[DFT-HSE06] antiferrodistortive strontium titanate, sodium–sodium complex (Na_Sr–Na_Sr), charge -1, spin 1/2, about C1 symmetry, nucleus: Sr with 12 O at 2.63 to 2.92 Å, 2.92 Å from the atom with the most spin (remark: this charge is never the stable one; some of the distortion may be the host's own; the isotropic part lacks core polarization): ⁸⁷Sr principal hyperfine coupling constant of smallest magnitude = 3.28 MHz, intermediate-magnitude principal value of the ⁸⁷Sr hyperfine tensor = 3.65 MHz, principal HFCC A(⁸⁷Sr), greatest in magnitude = 3.84 MHz